Calculated properties

Pb3SnTi2O9 in P4/mmm was studied in r²SCAN, where its formation energy equals -2.26 eV/atom.

TiSiO4 in P2 was studied in MACE-MPA-0 (machine-learned potential), where its formation energy equals -3.06 eV/atom.

monoclinic GaLuO3 in Cm was studied in PBE+D3 (remark: doubtful: it includes the strain energy of another functional's geometry), where its formation energy equals -2.64 eV/atom.

Within r²SCAN+SOC, orthorhombic TaAlB4 in Pmmm (remark: doubtful: it includes the strain energy of another functional's geometry) is found to have a formation energy of -0.32 eV/atom.

monoclinic HfO2 in P21/c was studied in LDA (remark: doubtful: it includes the strain energy of another functional's geometry), where its formation energy equals -4.05 eV/atom. Measurements on it find a formation enthalpy of -1113 kJ/mol (monoclinic, 298 K).

Within r²SCAN, cubic CaLaCo2O6 in Fm-3m (remark: doubtful: it includes the strain energy of another functional's geometry) is found to have a formation energy of -2.26 eV/atom.

Within r²SCAN, mawbyite (H2PbFe2As2O10) (spins ferromagnetic) (remark: doubtful: it includes the strain energy of another functional's geometry) is found to have a formation energy of -1.39 eV/atom.

Within r²SCAN+rVV10, hexagonal Ag3Cu3Sn2 in P-6m2 (remark: doubtful: it includes the strain energy of another functional's geometry) is found to have a formation energy of 0.09 eV/atom.

trigonal HfWCN in P3m1 was studied in GGA-PBE, where its formation energy equals -0.60 eV/atom.

Within SevenNet-0 (machine-learned potential), Sc6InN7 in R-3m is found to have a formation energy of -1.64 eV/atom.

Within GGA-PBE, TiNiSi4 in P2/c (remark: doubtful: it includes the strain energy of another functional's geometry) is found to have a formation energy of -0.27 eV/atom.

tetragonal Sr3ZrIrO7 in I4mm was studied in GGA-PBEsol, where its formation energy equals -2.54 eV/atom.

Within GGA-PBE, cubic Si3As4 in I-43d is found to have a formation energy of 0.15 eV/atom.

Within GGA-PBEsol, trigonal ordered Cd0.25Zn0.75S in P3m1 is found to have a formation energy of -0.76 eV/atom.

Within PW91, tetragonal ZrTaC2 in P4/mmm is found to have a formation energy of -0.82 eV/atom.

Within GGA-PBEsol, W3MoO12 in P4/mmm (remark: doubtful: it includes the strain energy of another functional's geometry) is found to have a formation energy of -2.09 eV/atom.

Within MACE-MPA-0 (machine-learned potential), monoclinic TiPtS2Se2 in C2/m (remark: doubtful: it includes the strain energy of another functional's geometry) is found to have a formation energy of -0.67 eV/atom.

Within LDA, alpha-GeSe is found to have a formation energy of -0.21 eV/atom. Experiment gives GeSe (Pnma) a formation enthalpy of -50.3 kJ/mol (298.15 K).

Within PW91, cubic RbMo2O6 in Fd-3m (remark: doubtful: it includes the strain energy of another functional's geometry) is found to have a formation energy of -2.08 eV/atom.

Within GGA-PBE, rhombohedral Dy4Ni9Si5 in R-3m is found to have a formation energy of -0.70 eV/atom.

Within r²SCAN, tetragonal In3P2Sb in I-4m2 is found to have a formation energy of -0.29 eV/atom.

trigonal Cs2LiFeF6 in P-3m1 was studied in GGA-PBE, where its formation energy equals -2.65 eV/atom.

Within LDA, trigonal TiWC in P3m1 (remark: doubtful: it includes the strain energy of another functional's geometry) is found to have a formation energy of -0.50 eV/atom.

TaWN2 in Pmm2 was studied in r²SCAN (remark: doubtful: it includes the strain energy of another functional's geometry), where its formation energy equals -0.78 eV/atom.

Within PET-OMAD-S (machine-learned potential), trigonal CuBi2LaSe5 in P3m1 (remark: doubtful: it includes the strain energy of another functional's geometry) is found to have a formation energy of -0.66 eV/atom.

Within GGA-PBE, monoclinic Y2TaPO8 in Cm is found to have a formation energy of -2.83 eV/atom.

trigonal GeSc3SbS7 in P3m1 was studied in r²SCAN (remark: doubtful: it includes the strain energy of another functional's geometry), where its formation energy equals -1.41 eV/atom.

Within PET-OMat-S (machine-learned potential), rhombohedral NiMn in R-3m is found to have a formation energy of 0.06 eV/atom.

tetragonal ScYAl2O6 in P4/mmm was studied in r²SCAN (remark: doubtful: it includes the strain energy of another functional's geometry), where its formation energy equals -3.33 eV/atom.

Ga2BC2 in I4/mmm was studied in GGA-PBEsol, where its formation energy equals 0.69 eV/atom.

tetragonal HfRuWN3 in I4mm was studied in PET-OMat-S (machine-learned potential), where its formation energy equals -0.39 eV/atom.

Within LDA, hexagonal Hf4AlGeC2 in P-6m2 is found to have a formation energy of -0.83 eV/atom.